Ge-Ge bond oxidation of GeH2(OH)-GeH3 (germanium cluster model) by peracetic acid with HF in aqueous solution, stepwise oxidation by 1 molar preassociated etchant with 3 added explicit waters
functional: PBE0-D3(BJ)/SMD//B3LYP-D4
remark: this method missed its lab check
G_rel of the reactant complex (RC) at 25 °C, with the infinitely separated reactants set to zero: 14.1 kJ/mol
ΔG(separated reactants → TS1) for Ge-O formation with 2 H transfers at 25 °C: 45.0 kJ/mol
free energy ΔG of the reaction intermediate referenced to infinitely separated reactants (adduct, 25 °C): 22.5 kJ/mol
Gibbs free energy of TS2 (Ge–O bond formation, Ge–Ge and O–O bond cleavage, 2 H transfers) relative to the separated reactants at 25 °C: 95.6 kJ/mol
free energy of the product complex with respect to the isolated reactants at 25 °C: -359.3 kJ/mol

cleavage of the Si–O bond in SiF3-OH by aqueous H2PO4⁻, 3 additional explicit water molecules, 1 M etchant, associative mechanism
functional: PBE0-D3(BJ)/SMD//B3LYP-D4
remark: this method missed its lab check
G_rel of the reactant complex (RC) at 25 °C, with the infinitely separated reactants set to zero: -1.6 kJ/mol
Gibbs free energy of the first transition state (Si-O bond formation) relative to the separated reactants at 25 °C: 9.7 kJ/mol
relative Gibbs energy of intermediate 1 (adduct, 25 °C, separated reactants = 0): -17.1 kJ/mol
G(INT2, adduct) − G(separated reactants) at 25 °C: 7.2 kJ/mol
G_rel of the 3rd TS (Si-O bond-breaking step, T = 25 °C, zero at isolated reactants): 25.5 kJ/mol
free energy of the product complex with respect to the isolated reactants at 25 °C: 17.0 kJ/mol

water-induced Si–N bond scission in aqueous SiF3-N(CH3)SiH3 (a molecular model of SiCN), microsolvated by 3 additional waters, in pure water, associative channel
functional: DLPNO-CCSD(T)/CBS//B3LYP-D4 plus ωB97M-V/SMD solvation
remark: this method missed its lab check
G_rel of the reactant complex (RC) at 25 °C, with the infinitely separated reactants set to zero: 27.1 kJ/mol
Gibbs free energy of the first transition state (Si-O bond formation) relative to the separated reactants at 25 °C: 46.1 kJ/mol
relative Gibbs energy of intermediate 1 (adduct, 25 °C, separated reactants = 0): 21.6 kJ/mol
Gibbs free energy of the second transition state (H transfer) relative to the separated reactants at 25 °C: 55.6 kJ/mol
G(INT2, adduct) − G(separated reactants) at 25 °C: -18.7 kJ/mol
free energy of the product complex with respect to the isolated reactants at 25 °C: -56.7 kJ/mol

Ge–Ge bond-breaking reaction of N(CH3)4⁺/OH⁻ with Ge(GeH3)2(OH)-GeH3, a cluster model for germanium, in water, 3 more waters included explicitly, 1 mol dm⁻³ etchant with its components already associated, proceeds directly with no adduct
functional: PBE0-D3(BJ)/SMD//B3LYP-D4
remark: this method missed its lab check
G_rel of the reactant complex (RC) at 25 °C, with the infinitely separated reactants set to zero: -2.1 kJ/mol
Gibbs free energy of the intermediate (bond cleaved, new group on the central atom) relative to the separated reactants at 25 °C: 50.5 kJ/mol
Gibbs free energy of the second transition state (H transfer) relative to the separated reactants at 25 °C: 74.2 kJ/mol
free energy of the product complex with respect to the isolated reactants at 25 °C: 20.6 kJ/mol

water attack on B(OH)2–OSi(OH)3 with B–O bond rupture in the aqueous phase (molecular model of borosilicate glass), with 1 more explicit water, in pure H2O, adduct-forming associative path
functional: DLPNO-CCSD(T)/CBS//B3LYP-D4 plus ωB97M-V/SMD solvation
remark: this method missed its lab check
G_rel of the reactant complex (RC) at 25 °C, with the infinitely separated reactants set to zero: 14.4 kJ/mol
Gibbs free energy of the first transition state (B-O bond formation) relative to the separated reactants at 25 °C: 45.4 kJ/mol
free energy ΔG of the reaction intermediate referenced to infinitely separated reactants (adduct, 25 °C): 44.6 kJ/mol
relative Gibbs energy of TS2 at 25 °C (B-O cleavage and 2 H transfers, separated reactants set to zero): 91.8 kJ/mol
free energy of the product complex with respect to the isolated reactants at 25 °C: 18.9 kJ/mol

acid hydrolysis of the Si–Si bond in the silicon cluster model SiH2(OH)-SiH3 by H3O⁺ in aqueous solution, extra explicit H2O: 3, etchant: 1 mol/L, pathway: direct, no adduct
functional: DLPNO-CCSD(T)/CBS//B3LYP-D4 plus ωB97M-V/SMD solvation
remark: this method missed its lab check; probably too high, as the hydronium must stay beside the bond
G_rel of the reactant complex (RC) at 25 °C, with the infinitely separated reactants set to zero: 32.5 kJ/mol
ΔG‡ relative to separated reactants (Si-O forming, Si-Si breaking, 3 H transfers, 25 °C): 163.3 kJ/mol
free energy of the product complex with respect to the isolated reactants at 25 °C: -60.1 kJ/mol

Ge(OH)3–OGe(OH)3 + H3O⁺(aq) (Ge–O acid hydrolysis, GeO2 cluster model), 2 additional explicit water molecules, 1 M etchant, associative mechanism
functional: LC-ωPBE-D3(BJ)/SMD//B3LYP-D4
remark: this method missed its lab check; probably too high, as the hydronium must stay beside the bond
G_rel of the reactant complex (RC) at 25 °C, with the infinitely separated reactants set to zero: 17.4 kJ/mol
Gibbs free energy of the first transition state (Ge-O bond formation) relative to the separated reactants at 25 °C: 44.3 kJ/mol
relative Gibbs energy of intermediate 1 (adduct, 25 °C, separated reactants = 0): 41.9 kJ/mol
G(INT2, adduct) − G(separated reactants) at 25 °C: 48.5 kJ/mol
free energy of the product complex with respect to the isolated reactants at 25 °C: 24.0 kJ/mol

reaction of the OH⁻ anion with Si(OH)3–OSiH3 (model compound for SiO2) that cleaves the Si–O linkage in water, 6 additional explicit water molecules, 1 M etchant, associative mechanism
functional: LC-ωPBE-D3(BJ)/SMD//B3LYP-D4
remark: this method missed its lab check
G_rel of the reactant complex (RC) at 25 °C, with the infinitely separated reactants set to zero: -16.9 kJ/mol
free energy of TS1 (Si–O formation with H transfer) relative to the isolated reactants at 25 °C: 43.2 kJ/mol
free energy ΔG of the reaction intermediate referenced to infinitely separated reactants (adduct, 25 °C): 7.1 kJ/mol
G(TS2) − G(separated reactants) for the Si–O bond-breaking step at 25 °C: 31.5 kJ/mol
free energy of the product complex with respect to the isolated reactants at 25 °C: -13.8 kJ/mol

reaction of the HF2⁻ anion with Si(OH)2F–OSiH3 (model compound for SiO2) that cleaves the Si–O linkage in water, 2 additional explicit water molecules, 1 M etchant, associative mechanism
functional: PBE0-D3(BJ)/SMD//B3LYP-D4
remark: this method missed its lab check
G_rel of the reactant complex (RC) at 25 °C, with the infinitely separated reactants set to zero: 1.8 kJ/mol
Gibbs free energy of the first transition state (Si-F bond formation) relative to the separated reactants at 25 °C: 26.5 kJ/mol
relative Gibbs energy of intermediate 1 (adduct, 25 °C, separated reactants = 0): 11.9 kJ/mol
G(INT2, adduct) − G(separated reactants) at 25 °C: 31.0 kJ/mol
free energy of the product complex with respect to the isolated reactants at 25 °C: 0.3 kJ/mol

the aqueous oxidation of the Ge-Si bond of GeH3-SiH3 (a cluster model of SiGe) by H2O2 with HCl, 3 further explicit waters, etchant at 1 mol/L, its parts already together, one-step oxidation
functional: LC-ωPBE-D3(BJ)/SMD//B3LYP-D4
remark: this method missed its lab check
G_rel of the reactant complex (RC) at 25 °C, with the infinitely separated reactants set to zero: 31.5 kJ/mol
GTS − G_reactants (separated reactants) for forming Ge-O and Si-O, breaking Ge-Si and O-O and transferring 2 H, at 25 °C: 152.9 kJ/mol
free energy of the product complex with respect to the isolated reactants at 25 °C: -406.0 kJ/mol

cleavage of the Ga–As bond by H3PO4 in water for the Ga(OH)2(H2O)-AsH2 cluster model of GaAs, 6 additional explicit H₂O, etchant at 1 mol L⁻¹, path starting with binding of the new group at the metal center
functional: ωB97M-V/C-PCM//B3LYP-D4
remark: this method missed its lab check; includes the metal's uptake of water; the metal may hold too few waters
G_rel of the reactant complex (RC) at 25 °C, with the infinitely separated reactants set to zero: -14.9 kJ/mol
Gibbs free energy of the first transition state (Ga-O bond formation) relative to the separated reactants at 25 °C: 8.9 kJ/mol
G_rel of the 1st intermediate (intact bond, new metal-bound group other than H2O, T = 25 °C, referenced to separated reactants): -37.4 kJ/mol
Gibbs free energy of the second transition state (H transfer) relative to the separated reactants at 25 °C: 56.9 kJ/mol
Gibbs energy of the 2nd intermediate with respect to the infinitely separated reactants at 25 °C (bond retained, new group other than water coordinated to the metal): 3.7 kJ/mol
free energy of the product complex with respect to the isolated reactants at 25 °C: -19.5 kJ/mol

Si-O bond cleavage in the Si(OH)3-OCH3 cluster model of deposited SiO2 by H3PO4 in aqueous solution, 3 additional explicit water molecules, 1 M etchant, associative mechanism
functional: LC-ωPBE-D3(BJ)/SMD//B3LYP-D4
remark: this method missed its lab check
G_rel of the reactant complex (RC) at 25 °C, with the infinitely separated reactants set to zero: 8.3 kJ/mol
relative Gibbs energy of intermediate 1 (adduct, 25 °C, separated reactants = 0): 49.4 kJ/mol
Gibbs free energy of the second transition state (H transfer) relative to the separated reactants at 25 °C: 63.3 kJ/mol
G(INT2, adduct) − G(separated reactants) at 25 °C: 47.3 kJ/mol
free energy of the product complex with respect to the isolated reactants at 25 °C: 10.7 kJ/mol

Si–N bond cleavage by aqueous OH⁻ in the silicon nitride cluster model SiF3-NHSiH3, 4 additional explicit water molecules, 1 M etchant, associative mechanism
functional: r2SCAN-D4/SMD//B3LYP-D4
remark: this method missed its lab check
G_rel of the reactant complex (RC) at 25 °C, with the infinitely separated reactants set to zero: 3.8 kJ/mol
relative Gibbs energy of intermediate 1 (adduct, 25 °C, separated reactants = 0): -71.5 kJ/mol
Gibbs free energy of the second transition state (H transfer) relative to the separated reactants at 25 °C: -26.0 kJ/mol
G(INT2, adduct) − G(separated reactants) at 25 °C: -30.0 kJ/mol
Gibbs free energy of the third intermediate (adduct) relative to the separated reactants at 25 °C: -40.5 kJ/mol
free energy of the product complex with respect to the isolated reactants at 25 °C: -95.3 kJ/mol

water-induced Si–Si bond scission in the SiF3-SiH2OH cluster model of silicon in aqueous solution, microsolvated by 3 additional waters, in pure water, associative channel
functional: ωB97M-V/C-PCM//B3LYP-D4
remark: this method missed its lab check
G_rel of the reactant complex (RC) at 25 °C, with the infinitely separated reactants set to zero: 14.2 kJ/mol
free energy of TS1 (Si–O formation with H transfer) relative to the isolated reactants at 25 °C: 46.8 kJ/mol
relative Gibbs energy of intermediate 1 (adduct, 25 °C, separated reactants = 0): 18.3 kJ/mol
free energy of the Si–Si cleavage transition state TS2 at 25 °C relative to the reactants at infinite separation: 88.2 kJ/mol
relative Gibbs energy ΔG of INT2 (bond cleaved, incoming group bound to the central atom, 25 °C, separated reactants as zero): 67.3 kJ/mol
Gibbs free energy of TS3 (2 H transfers) relative to the separated reactants at 25 °C: 88.1 kJ/mol

Ge wet-etch step modeled by Ge-Ge cleavage of the Ge(GeH3)(OH)2-GeH3 cluster with HF in water, 4 additional explicit water molecules, 1 M etchant, associative mechanism
functional: PBE0-D3(BJ)/SMD//B3LYP-D4
remark: this method missed its lab check
G_rel of the reactant complex (RC) at 25 °C, with the infinitely separated reactants set to zero: 15.0 kJ/mol
relative Gibbs energy of intermediate 1 (adduct, 25 °C, separated reactants = 0): 51.5 kJ/mol
free energy of the Ge–Ge cleavage transition state TS2 at 25 °C relative to the reactants at infinite separation: 129.4 kJ/mol
relative Gibbs energy ΔG of INT2 (bond cleaved, incoming group bound to the central atom, 25 °C, separated reactants as zero): 123.0 kJ/mol
free energy of the product complex with respect to the isolated reactants at 25 °C: 12.5 kJ/mol

the aqueous cleavage of the Si-O bond of Si(OH)2-O in the ring Si(OH)2O(SiH2O)4 (a cluster model of SiO2) by H2PO4⁻, 3 further explicit waters, etchant at 1 mol/L, associative path
functional: ωB97M-V/SMD//B3LYP-D4
remark: this method missed its lab check
G_rel of the reactant complex (RC) at 25 °C, with the infinitely separated reactants set to zero: 10.4 kJ/mol
Gibbs free energy of the first transition state (Si-O bond formation) relative to the separated reactants at 25 °C: 31.6 kJ/mol
free energy ΔG of the reaction intermediate referenced to infinitely separated reactants (adduct, 25 °C): 26.4 kJ/mol
relative Gibbs energy of TS2 (Si-O cleavage and H transfer, 25 °C, separated reactants = 0): 49.8 kJ/mol
free energy of the product complex with respect to the isolated reactants at 25 °C: 4.1 kJ/mol

Zn-O bond cleavage in Zn(OH)(H2O)2-OIn(OH)2(H2O) (a cluster model for In, Ga, Zn or Sn oxides such as IGZO or ITO) by aqueous HCl, explicit solvation by 3 extra waters, 1 molar etchant in preassociated form, bond from metal to entering group formed first
functional: LC-ωPBE-D3(BJ)/SMD//B3LYP-D4
remark: this method missed its lab check; includes the metal's uptake of water; the metal may hold too few waters; forms with a further bridge, which can be much lower, were left out
G_rel of the reactant complex (RC) at 25 °C, with the infinitely separated reactants set to zero: -65.1 kJ/mol
Gibbs free energy of the first transition state (Zn-Cl bond formation) relative to the separated reactants at 25 °C: -53.1 kJ/mol
G(intermediate) − G(separated reactants) at 25 °C (bond intact, new non-aqua ligand on the metal): -95.0 kJ/mol
relative free energy of the second TS (reference: separated reactants), new Zn–O bond forming as an Zn–O bond breaks, 25 °C: -48.6 kJ/mol
free energy of the product complex with respect to the isolated reactants at 25 °C: -80.0 kJ/mol

cleavage of the Si–O bond by aqueous F⁻ in the Si(OH)2F-OSi(OH)3 cluster model of SiO2, no further explicit solvent waters, etchant at 1 M, associative pathway
functional: ωB97M-V/SMD//B3LYP-D4
remark: this method missed its lab check; with so few waters the separated reactants lie too high, so the etchant seems too reactive
G_rel of the reactant complex (RC) at 25 °C, with the infinitely separated reactants set to zero: -68.3 kJ/mol
Gibbs free energy of the first transition state (Si-F bond formation) relative to the separated reactants at 25 °C: -58.6 kJ/mol
free energy ΔG of the reaction intermediate referenced to infinitely separated reactants (adduct, 25 °C): -81.7 kJ/mol
relative Gibbs energy of TS2 (Si-O cleavage and H transfer, 25 °C, separated reactants = 0): -13.9 kJ/mol
free energy of the product complex with respect to the isolated reactants at 25 °C: -49.4 kJ/mol

the aqueous cleavage of the Ge-O bond of Ge(OH)-OGeOH (a cluster model of GeO) by water, 3 further explicit waters, in pure water, associative path
functional: ωB97M-V/SMD//B3LYP-D4
remark: this method missed its lab check
G_rel of the reactant complex (RC) at 25 °C, with the infinitely separated reactants set to zero: 21.9 kJ/mol
relative Gibbs energy of intermediate 1 (adduct, 25 °C, separated reactants = 0): -7.2 kJ/mol
free energy of the second transition state (3 hydrogen transfers) with respect to the isolated reactants at 25 °C: 29.1 kJ/mol
G(INT2, adduct) − G(separated reactants) at 25 °C: -3.1 kJ/mol
Gibbs energy of the third transition state relative to the separated reactants (Ge-O forms and Ge-O breaks, 25 °C): 11.2 kJ/mol
free energy of the product complex with respect to the isolated reactants at 25 °C: 0.4 kJ/mol

oxidation of the Si–Si bond in the silicon cluster model Si(OH)3-SiH2SiH3 by HO2⁻ in aqueous solution, 3 more waters included explicitly, 1 mol dm⁻³ etchant, oxidation proceeds stepwise
functional: r2SCAN-D4/SMD//B3LYP-D4
remark: this method missed its lab check
G_rel of the reactant complex (RC) at 25 °C, with the infinitely separated reactants set to zero: -25.1 kJ/mol
Gibbs free energy of the first transition state (Si-O bond formation) relative to the separated reactants at 25 °C: 9.9 kJ/mol
free energy ΔG of the reaction intermediate referenced to infinitely separated reactants (adduct, 25 °C): -5.9 kJ/mol
second transition-state free energy at 25 °C for silicon–oxygen bond formation with hydrogen transfer and cleavage of the Si–Si and O–O bonds, referenced to infinitely separated reactants: -10.8 kJ/mol
free energy of the product complex with respect to the isolated reactants at 25 °C: -541.6 kJ/mol

cleavage of the Al–P bond by H3PO4 in water for the AlCl2(H2O)-PH2 cluster model of AlP, 3 additional explicit H₂O, etchant at 1 mol L⁻¹, path starting with binding of the new group at the metal center
functional: ωB97M-V/C-PCM//B3LYP-D4
remark: this method missed its lab check; includes the metal's uptake of water; the metal may hold too few waters
G_rel of the reactant complex (RC) at 25 °C, with the infinitely separated reactants set to zero: -10.9 kJ/mol
ΔG‡ of the first step (H transfer) measured from the separated reactants at 25 °C: -8.5 kJ/mol
G(INT1) − G(separated reactants), intact bond, metal with no new group other than water, 25 °C: -89.8 kJ/mol
Gibbs energy of the 2nd intermediate with respect to the infinitely separated reactants at 25 °C (bond retained, new group other than water coordinated to the metal): -58.8 kJ/mol
free energy of the H-transfer transition state TS3 relative to the isolated reactants at 25 °C: -54.2 kJ/mol
IM3 free energy (ΔG) measured from the separate reactants at 25 °C with a new group other than water attached to the metal before bond cleavage: -118.2 kJ/mol

Ge(OH)3-OSiH3 + F⁻(aq) (Ge–O cleavage, SiGe oxide cluster model), 1 extra explicit H2O, 1 M etchant, associative mechanism
functional: ωB97M-V/SMD//B3LYP-D4
remark: this method missed its lab check; with so few waters the separated reactants lie too high, so the etchant seems too reactive
G_rel of the reactant complex (RC) at 25 °C, with the infinitely separated reactants set to zero: -11.4 kJ/mol
Gibbs free energy of the first transition state (Ge-F bond formation) relative to the separated reactants at 25 °C: -5.8 kJ/mol
free energy ΔG of the reaction intermediate referenced to infinitely separated reactants (adduct, 25 °C): -38.9 kJ/mol
G(TS2) − G(separated reactants) for the Ge–O bond-breaking step at 25 °C: 22.2 kJ/mol
free energy of the product complex with respect to the isolated reactants at 25 °C: -24.9 kJ/mol

cleavage of the Si–O bond by HF in water for the SiF3-OSi(OH)3 cluster model of SiO2, 6 additional explicit water molecules, 1 M etchant, associative mechanism
functional: r2SCAN-D4/SMD//B3LYP-D4
remark: this method missed its lab check
G_rel of the reactant complex (RC) at 25 °C, with the infinitely separated reactants set to zero: 4.7 kJ/mol
free energy of TS1 (Si–F formation with H transfer) relative to the isolated reactants at 25 °C: 14.5 kJ/mol
relative Gibbs energy of intermediate 1 (adduct, 25 °C, separated reactants = 0): -23.8 kJ/mol
relative free energy of TS2 at 25 °C (Si-O bond formation, separated reactants taken as zero): -0.6 kJ/mol
G(INT2, adduct) − G(separated reactants) at 25 °C: -17.4 kJ/mol
free energy of the H-transfer transition state TS3 relative to the isolated reactants at 25 °C: -16.7 kJ/mol

aqueous cleavage of the B-O bond of B(OH)2-OPO(OH)2 (a cluster model of borophosphosilicate glass) by H3PO4, 3 additional explicit water molecules, 1 M etchant, associative mechanism
functional: r2SCAN-D4/SMD//B3LYP-D4
remark: this method missed its lab check
G_rel of the reactant complex (RC) at 25 °C, with the infinitely separated reactants set to zero: -13.6 kJ/mol
ΔG(separated reactants → TS1) for B-O formation with 2 H transfers at 25 °C: 5.7 kJ/mol
relative Gibbs energy of intermediate 1 (adduct, 25 °C, separated reactants = 0): -21.5 kJ/mol
Gibbs free energy of the second transition state (H transfer) relative to the separated reactants at 25 °C: -26.8 kJ/mol
G(INT2, adduct) − G(separated reactants) at 25 °C: -21.4 kJ/mol
ΔG(TS3, B–O cleavage + H transfer) vs. separated reactants at 25 °C: -0.2 kJ/mol